We ran LAK on r2SCAN geometries on an In atom (bonded to 5 O at 2.06 to 2.26 Å) in amorphous 3:1:2 indium-gallium-zinc oxide (no defects, quench #6) (remark: such values missed their lab check, which had only other elements; a learned potential made the glass) and found that its ¹¹⁵In nuclear quadrupole coupling constant (C_Q) is -329 MHz.
We ran ωB97M-V/SMD//B3LYP-D4 with 12 explicit outer waters and a learned potential's vibrations on the aqueous conversion of [Cu(CH2N5)(H2O)] (linear, singlet, ligand bound by 1 ring N) to [Cu(CH2N5)(H2O)2] (T-shaped, singlet, ligand bound by 1 ring N) (balanced by liquid water; ligand, in any protonation state: 5-aminotetrazolate) (remark: not checked against measurements; unsure by about 10 kJ/mol) and found that its standard Gibbs energy difference (products − reactants) at 25 °C is 1.0 kJ mol⁻¹.
We ran a collision-limit estimate on ωB97M(2)//PBE0-D3(BJ) on the gas-phase reaction BH2I → BH2 + I (remark: not checked against measurements) and found that its upper bound on log10(k∞/s⁻¹) at 200 °C is -23.6, its upper bound on log10(k∞/s⁻¹) at 300 °C is -16.6 and its upper bound on log10(k∞/s⁻¹) at 400 °C is -11.7.
We ran transition-state theory on rev-vdW-DF2//r2SCAN+rVV10 on the reaction Si-H* + SiMe3(NMe2) → Si-SiMe3* + HNMe2 (SiMe3(NMe2) = (dimethylamino)trimethylsilane) on Si₀.₅Ge₀.₅(100)-(2×1) slab with one H adsorbed on each atom of the surface dimers (cell footprint 1.22 nm², gas pressure set to 10 Pa) (remark: this method missed its lab check on sticking probabilities; one random arrangement of the alloy; with estimated vibrations) and found that its decadic logarithm of the rate coefficient in s⁻¹ for reaction out of the adsorbed state at 250 °C is -1.4.